Calculated properties

Compound  Theory  Remark  Result
amorphous Sb21As13Ge5Te61  r2SCAN+rVV10  a learned potential made the glass  material density 5.699 g/cm3; Young's modulus E 20.4 GPa; mean coordination number ⟨r⟩ 2.68; average bond length 2.802 Å; ΔEf 0.0473 eV/atom
aluminum hafnium zirconium oxide glass (Al0.54Hf0.32Zr0.14O1.73)  r2SCAN with HSE06's shift  a learned potential made the glass  calculated Tauc band gap 5.63 eV; refractive index at a wavelength of 633 nm 1.905
glassy Co-Fe-Zr-Ta (15 at.% Fe, 8 at.% Zr and 6 at.% Ta, balance Co)  DFT (r2SCAN)  a learned potential made the glass  material density 9.185 g/cm3; mean coordination number ⟨r⟩ 12.6; average bond length 2.607 Å; ΔEf 0.0194 eV/atom
Te-Ge-In-Ag glass (17 at.% Ge, 12 at.% In and 5 at.% Ag, balance Te)  r2SCAN with HSE06's shift  a learned potential made the glass; this method failed a lab check: Tauc gap, between like materials  calculated Tauc band gap 0.585 eV
Si27.4B14.1O24N34.6 glass  r2SCAN+rVV10  a learned potential made the glass  material density 2.568 g/cm3; Young's modulus E 151 GPa; avg. CN of cations 3.66; average bond length 1.628 Å; ΔEf -1.65 eV/atom
Al20Y11Si5.9B5.5O39.1N18.4 glass  r2SCAN+rVV10  a learned potential made the glass  material density 3.632 g/cm3; Young's modulus E 125 GPa; avg. CN of cations 4.56; average bond length 1.961 Å; ΔEf -2.64 eV/atom
tin magnesium germanium oxide glass (Sn0.6Mg0.24Ge0.16O1.76)  r2SCAN+rVV10  a learned potential made the glass  material density 5.670 g/cm3; Young's modulus E 122 GPa; avg. CN of cations 5.48; average bond length 2.024 Å; ΔEf -1.96 eV/atom
amorphous B53Al47 oxide  r2SCAN+rVV10  a learned potential made the glass  material density 2.489 g/cm3; Young's modulus E 87.0 GPa; avg. CN of cations 3.77; average bond length 1.623 Å; ΔEf -2.83 eV/atom
aluminum tellurium oxide glass (Al0.42Te0.58O1.79)  r2SCAN+rVV10  a learned potential made the glass  material density 4.674 g/cm3; Young's modulus E 57.8 GPa; avg. CN of cations 4.11; average bond length 1.869 Å; ΔEf -1.90 eV/atom
As-S-Se-Sb glass (26 at.% S, 24 at.% Se and 20 at.% Sb, balance As)  r2SCAN with HSE06's shift  a learned potential made the glass; this method failed a lab check: Tauc gap, between like materials  calculated Tauc band gap 1.45 eV
tantalum strontium oxide glass (Ta0.62Sr0.38O1.93)  r2SCAN+rVV10  a learned potential made the glass  material density 6.803 g/cm3; Young's modulus E 77.0 GPa; avg. CN of cations 6.32; average bond length 2.244 Å; ΔEf -3.21 eV/atom
Sb-Se-S glass (32 at.% Se and 28 at.% S, balance Sb)  DFT (r2SCAN)  a learned potential made the glass  static relative permittivity 25.8
Si-Zn-O glass (cation ratio Si:Zn = 86:14)  DFT (r2SCAN)  a learned potential made the glass  static relative permittivity 4.55
aluminum hafnium niobium oxide glass (Al0.68Hf0.2Nb0.12O1.72)  r2SCAN+rVV10  a learned potential made the glass  material density 5.083 g/cm3; Young's modulus E 152 GPa; avg. CN of cations 5.18; average bond length 1.917 Å; ΔEf -3.28 eV/atom
glassy Zr-Pt-Ti (34 at.% Pt and 10 at.% Ti, balance Zr)  DFT (r2SCAN)  a learned potential made the glass  material density 10.18 g/cm3; mean coordination number ⟨r⟩ 12.3; average bond length 3.050 Å; ΔEf -0.709 eV/atom
amorphous Al35Hf23Lu23Ti19 oxide  r2SCAN+rVV10  a learned potential made the glass  material density 6.371 g/cm3; Young's modulus E 126 GPa; avg. CN of cations 5.47; average bond length 2.021 Å; ΔEf -3.48 eV/atom
silicon yttrium oxide glass (Si0.63Y0.37O1.815)  r2SCAN with HSE06's shift  a learned potential made the glass  calculated Tauc band gap 6.46 eV; refractive index at a wavelength of 633 nm 1.667
IZO glass (In:Zn = 85:15)  DFT (r2SCAN)  a learned potential made the glass  static relative permittivity 15.1
amorphous Ge43As20Te19Se18  r2SCAN+rVV10  a learned potential made the glass  material density 5.053 g/cm3; Young's modulus E 32.0 GPa; mean coordination number ⟨r⟩ 3.07; average bond length 2.534 Å; ΔEf 0.0171 eV/atom
Si-Y-O glass (cation ratio Si:Y = 85:15)  DFT (r2SCAN)  a learned potential made the glass  static relative permittivity 5.37
amorphous Y60Si40 oxide  r2SCAN with HSE06's shift  a learned potential made the glass  calculated Tauc band gap 6.02 eV; refractive index at a wavelength of 633 nm 1.812
amorphous Zr58La30Si12 oxide  r2SCAN with HSE06's shift  a learned potential made the glass  calculated Tauc band gap 5.27 eV; refractive index at a wavelength of 633 nm 2.069
(B0.55Al0.45)2O3 glass  r2SCAN+rVV10  a learned potential made the glass  material density 2.451 g/cm3; Young's modulus E 79.8 GPa; avg. CN of cations 3.74; average bond length 1.615 Å; ΔEf -2.81 eV/atom
silicon aluminum boron oxide glass (Si0.74Al0.19B0.07O1.87)  r2SCAN with HSE06's shift  a learned potential made the glass  calculated Tauc band gap 7.13 eV; refractive index at a wavelength of 633 nm 1.483
Al27.8Zr11.5Hf3.4O28.6N28.6 glass  r2SCAN+rVV10  a learned potential made the glass  material density 4.579 g/cm3; Young's modulus E 175 GPa; avg. CN of cations 4.79; average bond length 1.985 Å; ΔEf -2.36 eV/atom
amorphous Sn53Hf23In17Zn7 oxide  r2SCAN with HSE06's shift  a learned potential made the glass  refractive index at a wavelength of 633 nm 2.063
amorphous Al39Si35Ba26 oxide  r2SCAN with HSE06's shift  a learned potential made the glass  calculated Tauc band gap 6.07 eV; refractive index at a wavelength of 633 nm 1.615
Se-Sb-S glass (36 at.% Sb and 14 at.% S, balance Se)  DFT (r2SCAN)  a learned potential made the glass  static relative permittivity 22.9
glassy Mo-Ti-Si (16 at.% Ti and 12 at.% Si, balance Mo)  DFT (r2SCAN)  a learned potential made the glass  material density 8.455 g/cm3; mean coordination number ⟨r⟩ 12.7; average bond length 2.856 Å; ΔEf 0.0576 eV/atom
S-Ge glass (44 at.% Ge, balance S)  r2SCAN with HSE06's shift  a learned potential made the glass  refractive index at a wavelength of 1550 nm 2.642
amorphous Si51Sr23Al21B5 oxide  r2SCAN with HSE06's shift  a learned potential made the glass  calculated Tauc band gap 6.36 eV; refractive index at a wavelength of 633 nm 1.556
hafnium aluminum titanium oxide glass (Hf0.43Al0.33Ti0.24O1.835)  DFT (r2SCAN)  a learned potential made the glass  static relative permittivity 17.8